Computed values

Formula	Symmetry	System	Theory	Energy relative to the unstrained cell [meV/atom]	Uniaxial stress, positive in tension [GPa]
Cu4In3AlO8	P2/m	+0.5% uniaxial strain along [001]	PET-OMAD-S (machine-learned potential)	0.241	1.207
ordered In0.25Ga0.75N	P3m1, No. 156	uniaxial [0001] strain of -1%	PBE+D4	1.202	-2.988